With MS-B86bl, we obtain for In<sub>2</sub>AlTe<sub>4</sub> (space group #82) a formation energy of -0.31 eV per atom.
With mBJ, we obtain for CaZrO<sub>3</sub> (space group #140) a calculated band gap of 4.79 eV.
With r2SCAN meta-GGA, we obtain for HfIrAg (space group #63) (at the lattice parameters of HfIrCu) an elastic Debye temperature of 295.0 K.
With PET-OMat-S (machine-learned potential), we obtain for CoAg<sub>6</sub>Cu<sub>5</sub> (space group #71) a bulk modulus of 109 GPa.
With HSE06 hybrid DFT, we obtain for Sn<sub>4</sub>Si<sub>3</sub> (space group #160) a calculated band gap of 0.00 eV.
Calculations on Ta2PdS6 (space group C2/m) (+0.75% biaxial strain in the (001) plane) with HSE06+D3(BJ) (remark: doubtful) yield a calculated smallest direct gap of 0.778 eV.
Calculations on YSc2InAs (space group P4/mmm) with SevenNet-0 (machine-learned potential) yield a lowest optical phonon at the zone centre (negative if imaginary) of -66.87 cm⁻¹.
With SevenNet-0 (machine-learned potential), we obtain for Tl<sub>3</sub>SeO<sub>3</sub>F<sub>3</sub> (space group #160) a formation energy of -1.24 eV per atom.